Computed values

MnNi2ZnN (No. 123) by DFT-r2SCAN → modulus of rigidity 75.5 GPa, Young's modulus 199 GPa, ν 0.32, ρ 7.63 g/cm³, K 182 GPa, universal anisotropy index (5G_V/G_R + K_V/K_R − 6) 0.62
Zr2TiNbO (P4/mmm) by DFT-r2SCAN → modulus of rigidity 68.8 GPa, Young's modulus 180 GPa, ν 0.30, ρ 6.71 g/cm³, K 153 GPa, universal anisotropy index (5G_V/G_R + K_V/K_R − 6) 0.05